Calculated properties

Si(111), with one H on each top Si atom, etch step (*Si)3SiH + H2O(g) + H2O(g) → (*Si)2SiH(OH) + *SiH + H2O(g) (H2O breaking the Si-Si back bond, with a second H2O as the proton's relay), 1.15 nm² cell / r²SCAN+rVV10 / interatomic Si-O distance in the activated complex (bond made by the reaction): 1.76 angstrom / interatomic O-H distance in the activated complex (bond made by the reaction): 1.02 angstrom / interatomic Si-H distance in the activated complex (bond made by the reaction): 1.86 angstrom / O-H interatomic distance at the saddle point, shorter of two bonds the reaction breaks: 1.26 angstrom / r‡(O-H), longer of two cleaved bonds: 1.50 angstrom / Si···Si separation in the transition state, a bond that is broken: 2.91 angstrom
α-cristobalite SiO2(101) with 4.9 single silanols per nm², reaction O-SiHCl2* + H2O → O-SiHCl(OH)* + HCl (co-reactant's ligand exchange; following O-H* + SiHCl3 → O-SiHCl2* + HCl; the grafted Si is bonded to one O of the surface), 1.63 nm² cell / r²SCAN+rVV10 (remark: the saddle covers only part of the step) / R(Si-O) in the transition-state geometry, new bond: 2.43 angstrom / R(H-O) in the transition-state geometry, new bond: 1.90 angstrom / R(H-Cl) in the transition-state geometry, new bond: 2.94 angstrom / R(O-H) in the transition-state geometry, shorter of the two bonds broken: 0.96 angstrom / transition-state interatomic distance of the O–H bond broken in the reaction, larger of two values: 0.97 angstrom / TS bond length of the Si–Cl bond that is cleaved: 2.09 angstrom
bare monoclinic ZrO2(-111), reaction SiMe3(NMe2) → SiMe3* + NMe2* (dissociative adsorption), 1.33 nm² cell / r²SCAN+rVV10 / R(Si-O) in the transition-state geometry, new bond: 1.88 angstrom / R(N-Zr) in the transition-state geometry, new bond: 2.32 angstrom / TS bond length of the Si–N bond that is cleaved: 2.05 angstrom / lower bound on the magnitude of the imaginary frequency at the transition state: 54 1/cm
OH-terminated amorphous Al2O3 (7.2 OH nm⁻²), reaction SiPh(OMe)3 → SiPh(OMe)2* + OMe* (SiPh(OMe)3 = trimethoxy(phenyl)silane), 2.22 nm² cell / r²SCAN+rVV10 (remark: one patch of a glass that a learned potential made; the slab has a lower form) / Si–O separation at the saddle point for the bond that forms: 1.69 angstrom / O–Al separation at the saddle point for the bond that forms: 1.80 angstrom / d_TS(Si–O) of the bond cleaved in the reaction: 2.34 angstrom / lower bound on ν_imag of the transition state: 54 1/cm
Cu2O(100) with 5.6 bridging OH/nm² (model of native copper oxide), reaction C4H12NSi* + H2O → C4H13NOSi + H* at a full inhibitor layer of bis(dimethylamino)dimethylsilane (bound by SiMe2(NMe2)2 + H* → SiC4H12N* + C2H7N; 1.4 per nm²), 1.43 nm² cell / r²SCAN+rVV10 / Si–O separation at the saddle point for the bond that forms: 2.01 angstrom / H–O separation at the saddle point for the bond that forms: 1.05 angstrom / d_TS(O–H) of the bond cleaved in the reaction: 1.46 angstrom / d_TS(Si–O) of the bond cleaved in the reaction: 1.85 angstrom / lower bound on ν_imag of the transition state: 234 1/cm
Si0.5Ge0.5(100) with each Si–Ge dimer capped by OH at Si and H at Ge, alternating sides along the row, etch step (*Ge)(*GeH)(*Si)Si(OH) + H2O(g) + H2O(g) → (*Ge)(*Si)Si(OH)2 + *GeH2 + H2O(g) (H2O breaking the Si-Ge dimer bond, with a second H2O as the proton's relay), at the Si that starts bonded to O at 1.66, Si at 2.36, Ge at 2.40 and Ge at 2.46 Å, whose 2.46 Å bond breaks, 1.22 nm² cell / r²SCAN+rVV10 (remark: one random arrangement of the alloy) / Si-O distance at the transition state (a bond that the reaction forms): 1.73 Å / O-H distance at the transition state (a bond that the reaction forms): 1.10 Å / Ge-H distance at the transition state (a bond that the reaction forms): 2.40 Å / O-H distance at the transition state (a bond that the reaction breaks, shorter of two): 0.99 Å / O-H distance at the transition state (a bond that the reaction breaks, longer of two): 1.37 Å / scissile Si–Ge bond length in the transition structure: 3.45 angstrom
β-Si3N4(0001) surface with 6.0 Cl atoms and 6.0 NH groups per nm², etch step (*N)2(*NH)SiCl + H2O(g) → (*N)2(*NH)Si(OH) + HCl(g) (H2O replacing Cl), 1.50 nm² cell / r²SCAN+rVV10 / Si-O distance at the transition state (a bond that the reaction forms): 1.86 Å / Cl-H distance at the transition state (a bond that the reaction forms): 2.01 Å / scissile O–H bond length in the transition structure: 0.98 angstrom / scissile Si–Cl bond length in the transition structure: 2.57 angstrom